Simulation summary

Q: What does MS1 give for Zn3Hg5Se4Te4 [Cm] (remark: doubtful: it includes the strain energy of another functional's geometry)?
A: The mixing energy relative to Zn2SeTe and Hg2SeTe in the P3m1 structure is 13.34 meV atom⁻¹.